Simulation summary

| compound | symmetry | system | theory | remark | dislocation line energy (core + elastic) [eV/Å] |
|---|---|---|---|---|---|
| Hf | P63/mmc | basal ⟨a⟩ edge dislocation, Burgers vector 1/3⟨11-20⟩, line along ⟨1-100⟩, glide plane (0001), dipole array with cores 27 Å apart | RPBE on PBEsol geometries | not checked against measurements | 0.890 |